Calculated properties

HoRu4B4 in I41/acd, No. 142 was studied in r2SCAN meta-GGA, where its mean Bader charge on holmium atoms equals 1.72 e, its mean Bader charge on ruthenium atoms equals -0.19 e and its mean Bader charge on boron atoms equals -0.24 e.
trigonal CeMoO$_6$Pa in P$\bar{3}$1c, trigonal was studied in r2SCAN+U, where its mean Bader charge on cerium atoms equals 2.46 e, its mean Bader charge on protactinium atoms equals 2.92 e, its mean Bader charge on molybdenum atoms equals 2.02 e and its mean Bader charge on oxygen atoms equals -1.23 e.
orthorhombic Mg$_3$Sr$_2$ in Cmce, orthorhombic was studied in r2SCAN meta-GGA, where its mean Bader charge on strontium atoms equals 1.20 e and its mean Bader charge on magnesium atoms equals -0.80 e.
orthorhombic O$_3$SrTa in Pnma, orthorhombic was studied in r2SCAN meta-GGA, where its mean Bader charge on strontium atoms equals 1.62 e, its mean Bader charge on tantalum atoms equals 2.59 e and its mean Bader charge on oxygen atoms equals -1.40 e.
Ca2LaAu6 in P6/mmm was studied in r2SCAN meta-GGA, where its mean Bader charge on calcium atoms equals 1.48 e, its mean Bader charge on lanthanum atoms equals 1.67 e and its mean Bader charge on gold atoms equals -0.77 e.
Zr6Pt2C in P21/c was studied in r2SCAN meta-GGA, where its mean Bader charge on zirconium atoms equals 1.30 e, its mean Bader charge on platinum atoms equals -2.77 e and its mean Bader charge on carbon atoms equals -2.26 e.
rhombohedral GeP$_3$Te$_3$Y$_8$ in R$\bar{3}$m, rhombohedral was studied in r2SCAN+rVV10, where its mean Bader charge on yttrium atoms equals 1.62 e, its mean Bader charge on germanium atoms equals -2.09 e, its mean Bader charge on phosphorus atoms equals -2.12 e and its mean Bader charge on tellurium atoms equals -1.50 e.
orthorhombic GdO$_4$Sr$_2$ in Pbam, orthorhombic was studied in r2SCAN meta-GGA, where its mean Bader charge on strontium atoms equals 1.57 e, its mean Bader charge on gadolinium atoms equals 2.12 e and its mean Bader charge on oxygen atoms equals -1.32 e.
Within r2SCAN+rVV10, TlBi2Br7 in P-1 is found to have a mean Bader charge on thallium atoms of 0.74 e, a mean Bader charge on bismuth atoms of 1.52 e and a mean Bader charge on bromine atoms of -0.54 e.
Within r2SCAN meta-GGA, tetragonal Ga$_4$Zn in P4/mmm, tetragonal is found to have a mean Bader charge on zinc atoms of -0.05 e and a mean Bader charge on gallium atoms of 0.01 e.
Within r2SCAN meta-GGA, tetragonal BiCaPd$_6$ in P4/mmm, tetragonal is found to have a mean Bader charge on calcium atoms of 1.33 e, a mean Bader charge on palladium atoms of -0.34 e and a mean Bader charge on bismuth atoms of 0.74 e.
Within r2SCAN+U, inverse spinel NiFe2O4 in Imma is found to have a mean Bader charge on nickel atoms of 1.32 e, a mean Bader charge on iron atoms of 1.87 e and a mean Bader charge on oxygen atoms of -1.27 e.